DFT-LDA run on tetragonal Ba2MgAl3Ge4 in P-4m2, #115 finished: density of states N(E) averaged over approximately EF ± 0.4 eV = 0.307 states/eV per atom
r2SCAN meta-GGA run on hexagonal Nb3MoN4 in P-6m2, #187, C incorporated on the N sublattice (next to 6 Nb), 6.25% C finished: density of states N(E) averaged over approximately EF ± 0.4 eV = 0.319 states/eV per atom